DFT results

## glassy C<sub>65</sub>B<sub>35</sub> (density 2.121 g/cm³)
r²SCAN+rVV10 results
remark: a learned potential made the glass
elastic modulus: 239 GPa
mean coordination: 3.44
average bond distance: 1.551 Å
energy of formation ΔE<sub>f</sub>: 0.448 eV per atom
pressure (p): -2.0 GPa

## glassy Te<sub>42</sub>Ge<sub>29</sub>As<sub>21</sub>Se<sub>8</sub>
r²SCAN with HSE06's shift results
remark: a learned potential made the glass
refractive index at 1550 nm: 4.020

## glassy La<sub>2</sub>O<sub>3</sub>–SiO<sub>2</sub>–Ta<sub>2</sub>O<sub>5</sub> (35 mol% La<sub>2</sub>O<sub>3</sub>, 60.1 mol% SiO<sub>2</sub>, 4.9 mol% Ta<sub>2</sub>O<sub>5</sub>)
a learned potential results
density: 4.953 g/cm^3
atomic number density: 67.70 atoms/nm³
mean coordination number (CN) of cations: 5.83

## glassy S<sub>56</sub>Ge<sub>29</sub>Ga<sub>15</sub>
a learned potential results
density: 3.387 g/cm^3
atomic number density: 41.23 atoms/nm³
mean coordination number ⟨r⟩: 2.958

## glassy Te<sub>34</sub>Ge<sub>28</sub>Se<sub>24</sub>Sb<sub>14</sub>
r²SCAN with HSE06's shift results
remark: a learned potential made the glass
refractive index at 1550 nm: 4.017

## melt-quenched amorphous Co<sub>87</sub>Y<sub>13</sub>
DFT-r2SCAN results
remark: a learned potential made the glass
density: 7.890 g/cm^3
mean coordination: 12.3
average bond distance: 2.643 Å
energy of formation ΔE<sub>f</sub>: 0.0476 eV per atom

## glassy S<sub>85</sub>Se<sub>10</sub>P<sub>5</sub>
r²SCAN+rVV10 results
remark: a learned potential made the glass
density: 2.235 g/cm^3
elastic modulus: 10.1 GPa
mean coordination: 2.04
average bond distance: 2.097 Å
energy of formation ΔE<sub>f</sub>: 0.0535 eV per atom

## amorphous La78Sc14Zr8 oxide
DFT-r2SCAN results
remark: a learned potential made the glass
dielectric constant κ (static): 26.6